First-principles data

| crystal | case | theory | remark | quadrupole coupling C_Q of ¹⁷O [MHz] |
|---|---|---|---|---|
| a-InGaZnO4 model prepared by cooling at 3 K/ps | O atom (bonded to 1 In, 1 Ga and 2 Zn at 1.93 to 2.20 Å), sample 2, generated by quenching, no defect introduced | HSE06 on r²SCAN geometries | such values missed their lab check; a learned potential made the glass | 2.13 |